VReS4, 2D sheet, uniaxially strained by +4.5% along a shortest lattice vector
functional: PBE
in-plane transverse strain: -1.147 %

Mo3ReS8 [Pmm2], -1% biaxial strain parallel to (010)
functional: PBE+D3(BJ)
maximum first-shell Mo–neighbour separation r_max: 2.431 Å
ε_zz (z normal to the (010) plane): 0.450 %

Rb2KCrF6 [Fm-3m]
functional: WC
calculated band gap E_g: 2.38 eV

ScTaO4 [P-4m2]
functional: r²SCAN
direction-averaged hole mass m_h (harmonic mean): 1.206 m0